Task: estimate the HSE06 (relaxed in HSE06) result for O vacancy in low-density a-InGaZnO$_4$ (density 4.75 g/cm³) (168-atom sample no. 1) (remark: a learned potential made the glass; not checked against measurements; the RPA puts such levels lower in energy).
Answer: energy of the conduction band minimum relative to the (+2/0) transition level, between each charge state's most favourable site 0.31 eV